{"compound": "Ni2Al3", "space_group": "P-3m1", "system": "free-standing (10-10) slab, 0.42 nm thick,, 4-atomic-layer slab, Al termination on both surfaces, 300 K, current ∥ [1-210]", "method": "PBEsol on rescaled r2SCAN geometries", "remark": "not checked against measurements; very sensitive to the Fermi level", "ballistic conductance per width G/W at -0.2 eV relative to the Fermi level [G₀/nm]": 1.49, "ballistic conductance per width G/W at -0.1 eV relative to the Fermi level [G₀/nm]": 0.988, "ballistic conductance per width G/W at +0.1 eV relative to the Fermi level [G₀/nm]": 4.50, "ballistic conductance per width G/W at +0.2 eV relative to the Fermi level [G₀/nm]": 5.21}
{"compound": "NbAs", "space_group": "I41md", "system": "free-standing (001) slab, 2.95 nm thick,, 20 atomic layers thick, inequivalent surfaces, Nb-terminated top covered by an ordered nitrogen overlayer at 8.3 atoms nm⁻², T = 300 K, current ∥ the less conductive in-plane ⟨100⟩ axis", "method": "PBEsol + non-self-consistent spin-orbit coupling on rescaled r2SCAN geometries", "remark": "not checked against measurements", "ballistic conductance per width G/W at -0.2 eV relative to the Fermi level [G₀/nm]": 12.7, "ballistic conductance per width G/W at -0.1 eV relative to the Fermi level [G₀/nm]": 10.6, "ballistic conductance per width G/W at +0.1 eV relative to the Fermi level [G₀/nm]": 5.58, "ballistic conductance per width G/W at +0.2 eV relative to the Fermi level [G₀/nm]": 5.15}
{"compound": "AuAl2", "space_group": "Fm-3m", "system": "free-standing (100) slab, 0.8 nm thick,, 5-atomic-layer slab, Al termination on both surfaces, 300 K, current ∥ [001]", "method": "PBEsol + non-self-consistent spin-orbit coupling on rescaled r2SCAN geometries", "remark": "not checked against measurements", "ballistic conductance per unit width [G₀/nm]": 7.66, "specific ballistic conductance Gb/A [×10¹⁵ S/m²]": 0.742, "ballistic conductance per unit area normalised by its bulk value": 1.12, "relative conductivity σ/σ_bulk (constant-τ approximation, same τ for both)": 0.721}
{"compound": "WC", "space_group": "P-6m2", "system": "free-standing 0.71 nm thick (0001) film, 5 atomic layers, both faces W-terminated, with 6.8 F atoms/nm² adsorbed in an ordered layer on the top face, 300 K, current along [1-100]", "method": "RPBE on rescaled r2SCAN geometries", "remark": "not checked against measurements", "ballistic conductance per width G/W at -0.2 eV relative to the Fermi level [G₀/nm]": 4.42, "ballistic conductance per width G/W at -0.1 eV relative to the Fermi level [G₀/nm]": 4.75, "ballistic conductance per width G/W at +0.1 eV relative to the Fermi level [G₀/nm]": 5.43, "ballistic conductance per width G/W at +0.2 eV relative to the Fermi level [G₀/nm]": 4.55}
{"compound": "PtAl", "space_group": "P213", "system": "free-standing 0.73 nm thick (100) film, 6 atomic layers, both faces Al/Pt-terminated and cut 0.92 Å above the next Al/Pt layer, with 4.2 O atoms/nm² adsorbed in an ordered layer on the top face, 300 K, current along the more conductive in-plane <100> axis", "method": "RPBE on rescaled r2SCAN geometries", "remark": "not checked against measurements", "ballistic conductance per unit width [G₀/nm]": 3.25, "specific ballistic conductance Gb/A [×10¹⁵ S/m²]": 0.339, "ballistic conductance per unit area normalised by its bulk value": 1.46, "relative conductivity σ/σ_bulk (constant-τ approximation, same τ for both)": 0.978, "fraction of the adsorbate-free film's ballistic conductance along the same lattice direction": 0.708}
{"compound": "W", "space_group": "Im-3m", "system": "free-standing (110) slab, 1.12 nm thick,, 5 layers of atoms, upper face decorated with ordered nitrogen adatoms (7 nm⁻²), J ∥ [001], T = 300 K", "method": "PBEsol + non-self-consistent spin-orbit coupling on rescaled r2SCAN geometries", "remark": "not checked against measurements", "ballistic conductance per width G/W at -0.2 eV relative to the Fermi level [G₀/nm]": 11.8, "ballistic conductance per width G/W at -0.1 eV relative to the Fermi level [G₀/nm]": 11.6, "ballistic conductance per width G/W at +0.1 eV relative to the Fermi level [G₀/nm]": 10.9, "ballistic conductance per width G/W at +0.2 eV relative to the Fermi level [G₀/nm]": 10.5}
{"compound": "MoP", "space_group": "P-6m2", "system": "free-standing (10-10) slab, 0.84 nm thick,, [0001] transport at 300 K, asymmetrically terminated film of 6 atomic planes, P-terminated top side decorated with ordered O adatoms at an areal density of 9.7 nm⁻²", "method": "RPBE on rescaled r2SCAN geometries", "remark": "not checked against measurements; very sensitive to the Fermi level", "ballistic conductance per unit width [G₀/nm]": 4.07, "specific ballistic conductance Gb/A [×10¹⁵ S/m²]": 0.373, "ballistic conductance per unit area normalised by its bulk value": 0.506, "relative conductivity σ/σ_bulk (constant-τ approximation, same τ for both)": 0.227, "fraction of the adsorbate-free film's ballistic conductance along the same lattice direction": 0.493}
{"compound": "Pt2Si", "space_group": "I4/mmm", "system": "free-standing (112) slab, 1.43 nm thick,, 7-layer slab at 300 K, current in the [1-10] direction", "method": "r2SCAN meta-GGA", "remark": "not checked against measurements", "ballistic conductance per width G/W at -0.2 eV relative to the Fermi level [G₀/nm]": 7.18, "ballistic conductance per width G/W at -0.1 eV relative to the Fermi level [G₀/nm]": 7.44, "ballistic conductance per width G/W at +0.1 eV relative to the Fermi level [G₀/nm]": 7.25, "ballistic conductance per width G/W at +0.2 eV relative to the Fermi level [G₀/nm]": 6.98}
{"compound": "PdSi", "space_group": "Pnma", "system": "free-standing (010) slab, 1.38 nm thick,, 8-layer slab at 300 K, current in the [001] direction", "method": "PBEsol + non-self-consistent spin-orbit coupling on rescaled r2SCAN geometries", "remark": "not checked against measurements", "ballistic conductance per width G/W at -0.2 eV relative to the Fermi level [G₀/nm]": 4.66, "ballistic conductance per width G/W at -0.1 eV relative to the Fermi level [G₀/nm]": 5.24, "ballistic conductance per width G/W at +0.1 eV relative to the Fermi level [G₀/nm]": 5.86, "ballistic conductance per width G/W at +0.2 eV relative to the Fermi level [G₀/nm]": 6.37}
{"compound": "Mo3Si", "space_group": "Pm-3n", "system": "free-standing (100) slab, 1.41 nm thick,, 11 atomic layers thick, Mo/Si-terminated on both sides, at 300 K, current parallel to the better-conducting in-plane <100> axis", "method": "r2SCAN meta-GGA", "remark": "not checked against measurements", "ballistic conductance per unit width [G₀/nm]": 13.1, "specific ballistic conductance Gb/A [×10¹⁵ S/m²]": 0.722, "ballistic conductance per unit area normalised by its bulk value": 0.874, "relative conductivity σ/σ_bulk (constant-τ approximation, same τ for both)": 0.545}
{"compound": "ZrN", "space_group": "Fm-3m", "system": "free-standing (100) slab, 2.98 nm thick,, 13-layer slab at 300 K, current in the [001] direction", "method": "PBEsol + non-self-consistent spin-orbit coupling on rescaled r2SCAN geometries", "remark": "not checked against measurements", "ballistic conductance per unit width [G₀/nm]": 36.9, "specific ballistic conductance Gb/A [×10¹⁵ S/m²]": 0.967, "ballistic conductance per unit area normalised by its bulk value": 0.919, "relative conductivity σ/σ_bulk (constant-τ approximation, same τ for both)": 0.841}
{"compound": "Al3Sc", "space_group": "Pm-3m", "system": "free-standing (110) slab, 1.3 nm thick,, 9 atomic layers, Al-terminated on both sides, ordered O adlayer of 4.2 atoms/nm² on the top surface, T = 300 K, transport along [001]", "method": "RPBE on rescaled r2SCAN geometries", "remark": "not checked against measurements", "ballistic conductance per unit width [G₀/nm]": 7.70, "specific ballistic conductance Gb/A [×10¹⁵ S/m²]": 0.453, "ballistic conductance per unit area normalised by its bulk value": 0.790, "relative conductivity σ/σ_bulk (constant-τ approximation, same τ for both)": 0.441, "fraction of the adsorbate-free film's ballistic conductance along the same lattice direction": 0.747}
{"compound": "NiSi", "space_group": "Pnma", "system": "free-standing 1.28 nm thick (100) film, 20 atomic layers, both faces Si-terminated and cut 0.87 Å above the next Ni layer, with 5.4 H atoms/nm² adsorbed in an ordered layer on the top face, 300 K, current along [010]", "method": "PBEsol on rescaled r2SCAN geometries", "remark": "not checked against measurements", "ballistic conductance per width G/W at -0.2 eV relative to the Fermi level [G₀/nm]": 8.84, "ballistic conductance per width G/W at -0.1 eV relative to the Fermi level [G₀/nm]": 8.04, "ballistic conductance per width G/W at +0.1 eV relative to the Fermi level [G₀/nm]": 8.46, "ballistic conductance per width G/W at +0.2 eV relative to the Fermi level [G₀/nm]": 8.77}
{"compound": "Ir", "space_group": "Fm-3m", "system": "free-standing (111) slab, 3.11 nm thick,, 14 layers of atoms, upper face decorated with ordered nitrogen adatoms (7.8 nm⁻²), J ∥ [10-1], T = 300 K", "method": "PBEsol on rescaled r2SCAN geometries", "remark": "not checked against measurements", "ballistic conductance per width G/W at -0.2 eV relative to the Fermi level [G₀/nm]": 59.0, "ballistic conductance per width G/W at -0.1 eV relative to the Fermi level [G₀/nm]": 59.7, "ballistic conductance per width G/W at +0.1 eV relative to the Fermi level [G₀/nm]": 57.6, "ballistic conductance per width G/W at +0.2 eV relative to the Fermi level [G₀/nm]": 57.3}
{"compound": "Ti", "space_group": "P63/mmc", "system": "free-standing (10-11) slab, 0.67 nm thick,, conduction along [1-210] at 300 K, 6 layers of atoms, each face ending in Ti and cut 0.37 Å above the layer beneath", "method": "PBEsol on rescaled r2SCAN geometries", "remark": "not checked against measurements; functionals differ widely on its moments", "ballistic conductance per width G/W at -0.2 eV relative to the Fermi level [G₀/nm]": 4.75, "ballistic conductance per width G/W at -0.1 eV relative to the Fermi level [G₀/nm]": 3.99, "ballistic conductance per width G/W at +0.1 eV relative to the Fermi level [G₀/nm]": 5.03, "ballistic conductance per width G/W at +0.2 eV relative to the Fermi level [G₀/nm]": 5.90}
{"compound": "TaC", "space_group": "Fm-3m", "system": "free-standing (100) slab, 1.12 nm thick,, 5-layer slab at 300 K, current in the [001] direction", "method": "r2SCAN meta-GGA", "remark": "not checked against measurements", "ballistic conductance per width G/W at -0.2 eV relative to the Fermi level [G₀/nm]": 13.8, "ballistic conductance per width G/W at -0.1 eV relative to the Fermi level [G₀/nm]": 13.8, "ballistic conductance per width G/W at +0.1 eV relative to the Fermi level [G₀/nm]": 13.8, "ballistic conductance per width G/W at +0.2 eV relative to the Fermi level [G₀/nm]": 13.8}